First-principles data

BiBO3 [R-3c] by r2SCAN → optical dielectric constant calculated with r2SCAN 4.54
orpiment (arsenious sulfide), As on the S site by r2SCAN+rVV10, against HSE06's band edges → donor ionisation energy (EC − ED) 1.97 eV, acceptor energy level EA measured from the top of the valence band 1.37 eV, deepest defect transition level, from the nearer of the VBM and CBM 1.35 eV, defect emission peak energy 1.13 eV, classical capture barrier 1.29 eV
CuHgTeBr [Pmma] by r2SCAN → net magnetization 0.0 μB/atom
Ba2HfO4 [I4/mmm, #139], face: (0 0 1) by r2SCAN → contribution of {001} to the surface area of the equilibrium crystal shape (ECS) 44 %
BiRuO3(SeO4) [P-3, #147] by HSE06 → computed band gap Eg 2.0 eV
ordered Mg0.25Zn0.75Te [P-43m, #215] by HSE06 with spin-orbit coupling → minimum direct gap minus fundamental gap from HSE06 with spin-orbit coupling 0.00 eV, decrease in the HSE06 bandgap on including SOC 0.30 eV
Zr2Ge3 [Pmmn, #59] by r2SCAN → shear modulus G 74 GPa, elastic modulus 185 GPa
ordered CdTe0.5Se0.5 [P-4m2, #115], (112) face by HSE06, as a correction to r2SCAN+rVV10 → IP (HSE06) 5.88 eV, electron affinity χ of the lowest-energy surface calculated with HSE06 4.45 eV
Cs2Cu2TeS [Pmmn, #59] by r2SCAN → computed band gap Eg 1.9 eV
Pt4Te7 [P3m1, #156] by r2SCAN+rVV10 → bulk modulus B0 42 GPa
CaIr2Ge2 [I4/mmm, #139] by r2SCAN → density ρ 10.56 g/cm^3, formation energy with respect to competing phases -99 meV/atom, cohesive energy (E_coh) 5.55 eV atom⁻¹, electronic DOS g(EF) 0.25 per eV per atom
Sr2PdBON [P4/nmm, #129] by r2SCAN+rVV10 → computed band gap Eg 0.0 eV